Simulation summary

Task: estimate the DFT-PBEsol result for the point defect As_{O} (site 3 of 4) in Bi2SrO4 (C2/m) (on 1 of 16 sublattice sites).
Answer: net spin magnetization integrated over the cell 1 μ_B and largest local magnetic moment (spin contribution) 0.803 μ_B